When MoN₂Ti in No. 59 is calculated with r²SCANh, the calculated band gap is 0.00 eV.
When CuFeO3 in R-3 is calculated with PBE0, the calculated band gap is 2.55 eV.
When KVO₂(SeO₄)·H₂O in No. 14 is calculated with HSE06, the calculated band gap is 4.65 eV.
We ran HSE06 on HfSbTe in C2/m and found that its calculated band gap is 0.00 eV.
We ran HSE06 on ordered In₀.₁₂₅Al₀.₈₇₅As in No. 216 and found that its calculated band gap is 2.06 eV.
When rhombohedral perovskite AlO₃Pr is calculated with r²SCAN+rVV10 (remark: 4f levels left out), the calculated band gap is 4.48 eV.
We ran DD-RSH-CAM on LuO₃Pr in No. 62 (remark: 4f levels left out) and found that its calculated band gap is 7.40 eV.
When As₂BaO₆ in No. 162 is calculated with HSE06, the calculated band gap is 5.46 eV.
When AsO₄Sm in No. 88 is calculated with HSE06 (remark: 4f levels left out), the calculated band gap is 6.17 eV.
We ran DD-r²SCANH with spin-orbit coupling on Ba2SrTi3O9 in Cmm2 and found that its calculated band gap is 3.77 eV.
When Ag₂CdSnTe₄ in No. 121 is calculated with r²SCAN+rVV10, the calculated band gap is 0.15 eV.
When In2Ga4O9 in C2/m is calculated with TASK, the calculated band gap is 3.57 eV.
When Cu₂HgSeSiTe₃ in No. 8 is calculated with HSE06, the calculated band gap is 0.72 eV.
When HIMgS in No. 186 is calculated with an optimally tuned hybrid with spin-orbit coupling, the calculated band gap is 5.30 eV.
We ran r2SCAN on Ag2MgSiTeS3 in Cm and found that its calculated band gap is 1.38 eV.
When AlO₄Ru in No. 14 is calculated with HSE06, the calculated band gap is 1.76 eV.
We ran HSE06 on Mg₂P₄SiSn in No. 82 and found that its calculated band gap is 2.32 eV.
We ran HSE06 on C₄N₆ in No. 64 and found that its calculated band gap is 3.00 eV.
We ran HSE06 on AlNaO₆Si₂ jadeite and found that its calculated band gap is 7.43 eV.
When AuLiS in No. 70 is calculated with HSE06, the calculated band gap is 2.09 eV.
We ran DD-RSH-CAM with spin-orbit coupling on MgHgSe2 in I-42d and found that its calculated band gap is 2.08 eV.
When GeK₂P₂ in No. 72 is calculated with HSE06, the calculated band gap is 1.91 eV.
We ran r2SCAN on La₂Pd₃Si in No. 25 and found that its calculated band gap is 0.00 eV.
We ran HSE06 on GeSiTe3 in P21/c and found that its calculated band gap is 1.33 eV.
We ran r2SCAN on O₃RhY in No. 62 and found that its calculated band gap is 1.20 eV.
When Al₂Ta in No. 141 is calculated with r2SCAN, the calculated band gap is 0.00 eV.
We ran HSE06 on phenacite-type Ge₃N₄ and found that its calculated band gap is 3.70 eV.
When ZnCrO4 in Cmcm is calculated with HSE06+D3, the calculated band gap is 3.54 eV.
When BaB2Se6 in Cmce is calculated with HSE06, the calculated band gap is 2.62 eV.
When Sc2SbS in R-3m is calculated with r2SCAN, the calculated band gap is 0.00 eV.
We ran G0W0 with spin-orbit coupling on AgMg2InTe4 in I-42m and found that its calculated band gap is 2.20 eV.
We ran r²SCAN+rVV10 on BiLaSn in No. 63 and found that its calculated band gap is 0.00 eV.